First-principles data

formula, space group, case, lab value, functional, remark, result
tetragonal CaCdMo₂O₈, #82, in the SrCaMo₂O₈ lattice, -, PBEsol, -, hole effective mass m_h* harmonically averaged over directions 2.394 m_0; median energy of optical excitations 6.821 eV
hexagonal PbCdSe₂, #186, under uniaxial strain of -4.5% in the [112̄0] direction, -, PBEsol, -, calculated lowest direct band-gap energy E_dir 1.035 eV
monoclinic AuAl, #11, -, "band gap 0 eV (monoclinic B31, metallic, no gap)", optB88-vdW, -, calculated band gap 0.00 eV
Ta3SBr7, Cm, +1.5% uniaxial strain along [010], -, HSE12, -, calculated band gap 1.87 eV
Cr2N, I41/amd, -, -, PBEsol, -, density of states N(E) averaged over approximately E_F ± 0.2 eV 0.966 states/eV per atom
tetragonal WCo₆, #139, -, -, TM, -, magnetic moment 1.37 μ_B/atom
AuAgSn4, Imma, -, -, PBEsol, -, enthalpy of formation -0.08 eV/atom
Cs2RuF6, P-3m1, -, -, BLYP, -, enthalpy of formation -2.60 eV/atom
YAu2Sn, Fm-3m, -, -, PBEsol, -, cell volume per atom 20.8 Å^3/atom
Ba2MgB2O6, R-3m, -, -, r2SCAN, -, calculated lowest direct band-gap energy E_dir 5.623 eV
ScMn2, Fd-3m, -, -, PBEsol+SOC, doubtful, magnetic moment 0.11 μ_B/atom
Sr2SeI2, P-3m1, on the lattice of Sr2TeI2, -, HSE06+D3(BJ), -, calculated lowest direct band-gap energy E_dir 4.106 eV; median energy of optical excitations 7.546 eV
rhombohedral ZnAlSbSe, #160, -, -, PBEsol, -, bulk elastic modulus 55 GPa
orthorhombic Mn₂Pd₄SiGe, #38, FM spin arrangement, -, PBEsol, -, a-axis length 7.179 Å; b 3.179 Å; unit-cell edge length c 10.13 Å; mass density 9.135 g/cm3; ⟨d_NN⟩ 2.498 Å
hexagonal Nb₃VS₈, #187, -, -, rVV10, -, cell volume per atom 19.4 Å^3/atom
monoclinic BaAg₂GeSSe₃, #8, under uniaxial strain of -0.75% in the [100] direction, -, HSE06, -, longest Ge–neighbour distance in the first coordination sphere 2.355 Å; mean strain normal to the load axis 0.191 %